DFT results

compound  theory  remark  activation barrier from the separately adsorbed reactants [eV]
Al(CH₃)₃* + MoO₂F₂* → Al(CH₃)₃F* + MoO₂F* on Mo(110)  RPBE//rev-vdW-DF2  only an estimate, as no saddle converged; further bonds break past the saddle  0.76
the reaction cyclo[C(C(CH)(CH3))CHCHC(CH3)(O)CHCH]* + O* → cyclo[C(C(CH)(CH3))CCHC(CH3)(O)CHCH]* + OH* on Ru(10-11)  optB88-vdW//rev-vdW-DF2  the same calculation in rev-vdW-DF2 missed its lab check  1.53